Compound & Case & Method & Remark & Substrate workfunction (WF) before SAM deposition [eV] \\
\hline
adsorbate-free Al(111) surface & ordered monolayer of the phosphonic acid C2H7O3P (R-PO(OH)2 → RPO3H* + ½ H2, R = ethyl), 3.63 molecules/nm², 1 per cell & rev-vdW-DF2 & not checked against measurements & 4.25 \\
unfunctionalized TiC(100) & ordered monolayer of the thiol C6H6S (R-SH → RS* + ½ H2, R = phenyl), 3.06 molecules/nm², 2 per cell & optB88-vdW on rev-vdW-DF2 geometries & not checked against measurements; noisy by about 0.05 eV & 4.70 \\
adsorbate-free W(110) surface & ordered monolayer of C6H6O (R-OH → RO* + ½ H2, R = phenyl), 4.72 molecules/nm², 2 per cell & optB88-vdW on rev-vdW-DF2 geometries & not checked against measurements; noisy by about 0.05 eV & 5.07 \\
bare Ni(111) & ordered monolayer of the phosphonic acid C8H19O3P (R-PO(OH)2 → RPO3* + H2, R = octyl), 3.21 molecules per nm², 1 per cell & optB88-vdW on rev-vdW-DF2 geometries & not checked against measurements; noisy by about 0.05 eV & 5.39 \\
adsorbate-free Re(0001) surface & ordered monolayer of the carboxylic acid C7H6O2 (R-COOH → RCOO* + ½ H2, R = phenyl), 4.36 molecules/nm², 2 per cell & rev-vdW-DF2 & not checked against measurements & 5.28 \\
adsorbate-free Ir(111) surface & ordered monolayer of the alkyne C6H10 (R-C≡CH → RCC* + ½ H2, R = butyl), 4.49 molecules/nm², 2 per cell & BEEF-vdW on rev-vdW-DF2 geometries & not checked against measurements & 5.72 \\
adsorbate-free Ta(110) surface & ordered monolayer of the carboxylic acid C12H24O3 (R-COOH → RCOO* + ½ H2, R = 11-hydroxyundecyl), 3.72 molecules/nm², 2 per cell & BEEF-vdW on rev-vdW-DF2 geometries & not checked against measurements & 5.01 \\
adsorbate-free Ru(0001) surface & ordered monolayer of the carboxylic acid C7H5F9O2 (R-COOH → RCOO* + ½ H2, R = 1H,1H,2H,2H-perfluorohexyl), 3.17 molecules/nm², 2 per cell & optB88-vdW on rev-vdW-DF2 geometries & not checked against measurements; noisy by about 0.05 eV & 5.32 \\
adsorbate-free Nb(110) surface & ordered monolayer of the carboxylic acid C7H6O2 (R-COOH → RCOO* + ½ H2, R = phenyl), 4.34 molecules/nm², 2 per cell & BEEF-vdW on rev-vdW-DF2 geometries & not checked against measurements & 4.67 \\
bare CoSi2(111), ending in a Si-Co-Si trilayer & ordered monolayer of the amine C4H11N (R-NH2 → RNH2*, R = butyl), 5.47 molecules/nm², 2 per cell & optB88-vdW on rev-vdW-DF2 geometries & not checked against measurements; noisy by about 0.05 eV & 5.31 \\
adsorbate-free Au(111) surface & ordered monolayer of the alcohol C10H5F17O (R-OH → RO* + ½ H2, R = 1H,1H,2H,2H-perfluorodecyl), 2.75 molecules/nm², 1 per cell & optB88-vdW on rev-vdW-DF2 geometries & not checked against measurements; noisy by about 0.05 eV; without the herringbone reconstruction & 5.49 \\
adsorbate-free Pt(111) surface & ordered monolayer of the sulfonic acid C6H6O3S (R-SO3H → RSO3* + ½ H2, R = phenyl), 4.28 molecules/nm², 2 per cell & rev-vdW-DF2 & not checked against measurements & 5.99 \\